compound  space group  theory  avg. distance from K to its 2 NNs [angstrom]  avg. distance from Na to its 2 NNs [angstrom]
K3Na3O2S  Cm  DFT-PBEsol  2.547  2.271